Calculated properties

crystal; case; functional; remark; result
loss of one I atom from adsorbed SiI3OCH(CH3)2 to the Si/Ti-terminated Ti5Si3(0001) surface, leaving SiI2OCH(CH3)2* and I*; -; harmonic transition-state theory on rev-vdW-DF2; "this method missed its lab check on barriers; the program warned about an electronic state; an adsorbate has partly split; it probably has a faster way to split"; "log10 of the forward rate constant in s⁻¹ (200 °C) 11.5; log10 of the forward rate constant in s⁻¹ (300 °C) 11.7; log10 of the forward rate constant in s⁻¹ (400 °C) 11.8"
dissociation of adsorbed CHCCHCHCHCC into adsorbed CCCHCHCHCC and H on Rh(100); -; harmonic transition-state theory on r²SCAN+rVV10//rev-vdW-DF2; the same calculation in rev-vdW-DF2 missed its lab check on barriers; "log10 of the forward rate constant in s⁻¹ (200 °C) 5.1; log10 of the forward rate constant in s⁻¹ (300 °C) 6.5; log10 of the forward rate constant in s⁻¹ (400 °C) 7.6; log10 of the backward rate constant in s⁻¹ (300 °C, per site at unit coverages) 6.7"
the reaction AlH(CH3)2* → AlH(CH3)* + CH3* on Al-terminated Al3Ta(110) precovered with 3.6 N(CH3)2 per nm²; 1.4 nm² cell; harmonic transition-state theory on rev-vdW-DF2; "this method missed its lab check on clean surfaces' barriers; the layer rearranges into a higher form than its reference, and a lower one may exist; only an estimate, as no saddle converged"; "log10 of the forward rate constant in s⁻¹ (200 °C) 11.0; log10 of the forward rate constant in s⁻¹ (300 °C) 11.4; log10 of the forward rate constant in s⁻¹ (400 °C) 11.6"
SiHCl3* → SiHCl2* + Cl* step on Si-terminated CoSi2(111) at an acetylacetonate (acac) precoverage of 3.4 nm⁻²; 1.49 nm² cell, acac: acetylacetonate; harmonic transition-state theory on optB88-vdW//rev-vdW-DF2; "the same calculation in rev-vdW-DF2 missed its lab check on clean surfaces' barriers; the layer rearranges into a lower form than its reference; the layer has a lower arrangement that the search missed; the barrier may be too high, as the path starts above the reactants' lowest state; counts from the reactant's rearranged layer; the top may be too high, as its layer is in a higher form than the reactant's; the barrier may be too low, as DFT didn't follow the whole path"; "log10 of the forward rate constant in s⁻¹ (200 °C) -5.8; log10 of the forward rate constant in s⁻¹ (300 °C) -2.5; log10 of the forward rate constant in s⁻¹ (400 °C) -0.2"
reaction Ni(cyclo[CCHCHCHCH])* → Ni* + cyclo[CCHCHCHCH]* on Ni-terminated δ-Ni2Si(100) (axes b < a < c); -; harmonic transition-state theory on rev-vdW-DF2; "this method missed its lab check on barriers; an adsorbate's ring lies on the surface, and has nearly left its metal; the saddle has no imaginary mode on a rigid slab"; "log10 of the forward rate constant in s⁻¹ (200 °C) 4.7; log10 of the forward rate constant in s⁻¹ (300 °C) 6.1; log10 of the forward rate constant in s⁻¹ (400 °C) 7.0"
the reaction Al(C2H5)2* + CuCl* → Al(C2H5)2Cl* + Cu* on Al/Cu-terminated θ-CuAl2(101); -; harmonic transition-state theory on r²SCAN+rVV10//rev-vdW-DF2; "the same calculation in rev-vdW-DF2 missed its lab check on barriers; the saddle is only one stage's, and another may be higher; DFT didn't follow the whole path"; "log10 of the forward rate constant in s⁻¹ (200 °C, per site at unit coverages) 11.6; log10 of the forward rate constant in s⁻¹ (300 °C, per site at unit coverages) 11.6; log10 of the forward rate constant in s⁻¹ (400 °C, per site at unit coverages) 11.7; log10 of the backward rate constant in s⁻¹ (300 °C, per site at unit coverages) 9.3"
Mo(NH3)Cl3(ad) → Mo(HCl)(NH2)Cl2(ad) step on the Mo/N termination of β-Mo2N(001); -; harmonic transition-state theory on optB88-vdW//rev-vdW-DF2; "the same calculation in rev-vdW-DF2 missed its lab check on barriers; the barrier may be far too high, as the path may not begin at the reactant's lowest pose; only an estimate, as no saddle converged"; "log10 of the forward rate constant in s⁻¹ (200 °C) -3.3; log10 of the forward rate constant in s⁻¹ (300 °C) -0.5; log10 of the forward rate constant in s⁻¹ (400 °C) 1.5; log10 of the backward rate constant in s⁻¹ (300 °C) 9.5"
elementary step *SiFN(CH3)2 → *SiN(CH3)2 + *F on the Si/Ti-terminated (131) facet of TiSi2 (C54 structure, a < b < c); -; harmonic transition-state theory on RPBE//rev-vdW-DF2; -; "log10 of the forward rate constant in s⁻¹ (200 °C) 11.9; log10 of the forward rate constant in s⁻¹ (300 °C) 12.0; log10 of the forward rate constant in s⁻¹ (400 °C) 12.1; log10 of the backward rate constant in s⁻¹ (300 °C, per site at unit coverages) 5.9"
the reaction Ir(MeCp)(cod)* → Ir(cod)* + (MeCp)* on Ir(211) precovered with 1.1 (MeCp) per nm²; 1.82 nm² cell, cod: 1,5-cyclooctadiene; harmonic transition-state theory on rev-vdW-DF2; "this method missed its lab check on clean surfaces' barriers; an adsorbate's ring lies on the surface, and has nearly left its metal; may be too fast, as any rise to the separated fragments isn't counted"; "log10 of the forward rate constant in s⁻¹ (200 °C) 12.1; log10 of the forward rate constant in s⁻¹ (300 °C) 12.3; log10 of the forward rate constant in s⁻¹ (400 °C) 12.3"
the reaction SiH3N(CH3)2* → N(CH3)2* + SiH3* on Ni/Si-terminated NiSi(111) precovered with 1.7 CH2CHCH2 per nm²; 1.16 nm² cell; harmonic transition-state theory on r²SCAN+rVV10//rev-vdW-DF2; "the same calculation in rev-vdW-DF2 missed its lab check on clean surfaces' barriers; an adsorbed state may be short-lived; may be too fast, as any rise to the separated fragments isn't counted"; "log10 of the forward rate constant in s⁻¹ (200 °C) 11.0; log10 of the forward rate constant in s⁻¹ (300 °C) 11.3; log10 of the forward rate constant in s⁻¹ (400 °C) 11.6"
dissociation of adsorbed CH2NH2 into CHNH2* and H* on Al-terminated NiAl(100); -; harmonic transition-state theory on rev-vdW-DF2; this method missed its lab check on barriers; "log10 of the forward rate constant in s⁻¹ (200 °C) -1.1; log10 of the forward rate constant in s⁻¹ (300 °C) 1.5; log10 of the forward rate constant in s⁻¹ (400 °C) 3.4; log10 of the backward rate constant in s⁻¹ (300 °C, per site at unit coverages) 2.5"
reaction Al(CH3O)Cl* → AlCl* + CH3O* on Al-terminated D0₂₃-ZrAl3(110); -; harmonic transition-state theory on rev-vdW-DF2; this method missed its lab check on barriers; "log10 of the forward rate constant in s⁻¹ (200 °C) 5.1; log10 of the forward rate constant in s⁻¹ (300 °C) 6.3; log10 of the forward rate constant in s⁻¹ (400 °C) 7.2; log10 of the backward rate constant in s⁻¹ (300 °C, per site at unit coverages) 9.2"
elementary step HI_ad → H_ad + I_ad on the Mo(110) surface in the presence of 2.7 coadsorbed CH2CHCH2 per nm²; 1.12 nm² surface supercell; harmonic transition-state theory on rev-vdW-DF2; this method missed its lab check on clean surfaces' barriers; "log10 of the forward rate constant in s⁻¹ (200 °C) 9.9; log10 of the forward rate constant in s⁻¹ (300 °C) 10.4; log10 of the forward rate constant in s⁻¹ (400 °C) 10.8; log10 of the backward rate constant in s⁻¹ (300 °C, per site at unit coverages) -10.2"
CH3OH(ads) → CH2OH(ads) + H(ads) on Ru(0001) at a F precoverage of 11.8 nm⁻²; 1.02 nm² surface supercell; harmonic transition-state theory on rev-vdW-DF2; "this method missed its lab check on clean surfaces' barriers; the barrier may be too high, as the path starts above the reactants' lowest state"; "log10 of the forward rate constant in s⁻¹ (200 °C) -1.6; log10 of the forward rate constant in s⁻¹ (300 °C) 0.8; log10 of the forward rate constant in s⁻¹ (400 °C) 2.5"
Ru(CO)4* → Ru(CO)3* + CO* on Al-terminated RuAl(100) with 14.9 preadsorbed Al atoms/nm²; 1.07 nm² surface supercell; harmonic transition-state theory on rev-vdW-DF2; "this method missed its lab check on clean surfaces' barriers; the layer is metastable; may be too fast, as any rise to the separated fragments isn't counted"; "log10 of the forward rate constant in s⁻¹ (200 °C) 12.1; log10 of the forward rate constant in s⁻¹ (300 °C) 12.2; log10 of the forward rate constant in s⁻¹ (400 °C) 12.2; log10 of the reaction probability per collision from the gas (300 °C) 0.0"
the reaction Ir(cyclo[C(CHCH3)CHCHCHCH])(cod)* → Ir(cod)* + cyclo[C(CHCH3)CHCHCHCH]* on Al/Ir-terminated IrAl(110); cod: 1,5-cyclooctadiene; harmonic transition-state theory on RPBE//rev-vdW-DF2; an adsorbate's ring lies on the surface, and has nearly left its metal; "log10 of the forward rate constant in s⁻¹ (200 °C) 12.9; log10 of the forward rate constant in s⁻¹ (300 °C) 13.0; log10 of the forward rate constant in s⁻¹ (400 °C) 13.1"
Cl elimination from adsorbed SiH3Cl to adsorbed SiH3 on Si-terminated IrSi(011) (lattice axes b < a < c) carrying 19.1 Ir/nm²; 1.57 nm² surface supercell; harmonic transition-state theory on optB88-vdW//rev-vdW-DF2; "the same calculation in rev-vdW-DF2 missed its lab check on clean surfaces' barriers; it may split as it lands; the path may rise further; only an estimate, as no saddle converged; may be too fast, as any rise to the separated fragments isn't counted; a reactant or product has no intact minimum; further bonds break past the saddle"; "log10 of the forward rate constant in s⁻¹ (200 °C) 9.8; log10 of the forward rate constant in s⁻¹ (300 °C) 10.1; log10 of the forward rate constant in s⁻¹ (400 °C) 10.3"
Hf(CH3)2(ads) → Hf(CH3)(ads) + CH3(ads) on mixed-terminated (Hf/N) HfN(100); -; harmonic transition-state theory on rev-vdW-DF2; this method missed its lab check on barriers; "log10 of the forward rate constant in s⁻¹ (200 °C) -1.3; log10 of the forward rate constant in s⁻¹ (300 °C) 1.2; log10 of the forward rate constant in s⁻¹ (400 °C) 3.0; log10 of the backward rate constant in s⁻¹ (300 °C, per site at unit coverages) 8.4"
elementary step *SiI2CH3 → *SiICH3 + *I on tetragonal-phase MoSi2(110) with mixed Mo/Si termination; -; harmonic transition-state theory on RPBE//rev-vdW-DF2; further bonds break past the saddle; "log10 of the forward rate constant in s⁻¹ (200 °C) 11.5; log10 of the forward rate constant in s⁻¹ (300 °C) 11.7; log10 of the forward rate constant in s⁻¹ (400 °C) 11.8; log10 of the backward rate constant in s⁻¹ (300 °C, per site at unit coverages) 12.4"
the reaction SiCl2OCH3* → SiClOCH3* + Cl* on Si-terminated ZrSi2(021) (axes c < a < b); -; harmonic transition-state theory on RPBE//rev-vdW-DF2; -; "log10 of the forward rate constant in s⁻¹ (200 °C) 2.0; log10 of the forward rate constant in s⁻¹ (300 °C) 3.8; log10 of the forward rate constant in s⁻¹ (400 °C) 5.2; log10 of the backward rate constant in s⁻¹ (300 °C, per site at unit coverages) -0.2"
H loss from cyclo[CH2CH2CH2CH2CH2CH2]* to the surface, giving cyclo[CH2CH2CH2CH2CH2CH]* + H*, on Pt(111); -; harmonic transition-state theory on r²SCAN+rVV10//rev-vdW-DF2; the same calculation in rev-vdW-DF2 missed its lab check on barriers; "log10 of the forward rate constant in s⁻¹ (200 °C) 7.4; log10 of the forward rate constant in s⁻¹ (300 °C) 8.4; log10 of the forward rate constant in s⁻¹ (400 °C) 9.1; log10 of the backward rate constant in s⁻¹ (300 °C, per site at unit coverages) 5.5; log10 of the reaction probability per collision from the gas (300 °C) 0.0"
decomposition of surface-bound Al(CH2CHCH2) to surface-bound Al and CH2CHCH2 on Al-terminated Ni2Al3(10-11); -; harmonic transition-state theory on rev-vdW-DF2; this method missed its lab check on barriers; "log10 of the forward rate constant in s⁻¹ (200 °C) 6.0; log10 of the forward rate constant in s⁻¹ (300 °C) 7.1; log10 of the forward rate constant in s⁻¹ (400 °C) 7.9; log10 of the backward rate constant in s⁻¹ (300 °C, per site at unit coverages) 1.6"